Calculated properties

Task: estimate the r2SCAN+rVV10 result for the reaction SiH4(g) + H* → SiH3* + H2(g) (exchange with a surface group; the molecule's Si atom gives one of its own H atoms to the leaving group, and takes the surface's) at a surface Si atom on H-passivated 4H-SiC(0001) (0.98 nm² supercell) (remark: not checked against measurements; the path's product lies well above the lowest).
Answer: E_b,rev referenced to the adsorbed products 0.44 eV

Task: estimate the rev-vdW-DF2//r2SCAN+rVV10 result for the reaction Ta(NMe2)5 → Ta(NMe2)4* + NMe2* (dissociative adsorption) on bare Al(111) (1.10 nm² cell) (remark: r2SCAN+rVV10 missed its lab check on barriers; a lower path may exist; a structure isn't fully relaxed; the saddle may be that of another motion).
Answer: activation energy for the back reaction 0.22 eV

Q: What does HISS give for oxygen vacancy near the a-Al₂O₃/a-SiO₂ interface (0.9 Å into the amorphous SiO2 from interface 1, total charge 0, reaction: Si-Si + a free H atom → Si• + H-Si, or a bridge of H) (remark: one path at one site in one model; not checked against measurements)?
A: The barrier height for the reverse reaction is 0.33 eV.

Q: What does RPBE//r2SCAN+rVV10 give for the reaction SiH3(g) + Cl* → SiH3Cl(g) (abstraction by a radical) at a surface Si atom on chlorine-terminated Si(110) surface (1.25 nm² supercell) (remark: r2SCAN+rVV10 missed its lab check on barriers; a barrierless path may exist; includes the strain of a crowded layer)?
A: The reverse barrier (largest rise from a minimum to a saddle) is 1.45 eV.